| Compound | Space group | Case | Theory | Ionization energy [eV] |
|---|---|---|---|---|
| Na₂Li₂Sr₂CaSi₂N₆ (010) | Cm | - | r²SCAN | 2.25 |
| calcium selenide (101̄0) | P6₃/mmc | - | r²SCAN | 4.10 |
| Ti₂O₃F₂ (001) | Cmmm | - | r²SCAN | 9.01 |
| CdBe4Te5 | Cmc21 | (510) surface | r2SCAN+rVV10 | 5.49 |
| BaPbTe2 | Fd-3m | (100) surface | r²SCAN | 4.65 |
| K3Ta3Si2O13 | P-62m | (0001) surface | r²SCAN | 6.07 |
| NaBaHfSbO₆ (110) | F4̄3m | - | r²SCAN | 5.99 |
| germanium dioxide (110) | Pbcn | - | r²SCAN | 7.78 |
| Sr₁₁P₆O₂ (411) | Ibam | - | r²SCAN | 2.42 |
| RuTeS (001) | Pbca | - | r2SCAN+rVV10 | 4.65 |
| BaTa2O6 | Fm-3m | (110) surface | r²SCAN | 5.13 |
| NaBeN (112̄2) | P6₃/mmc | - | r²SCAN | 2.42 |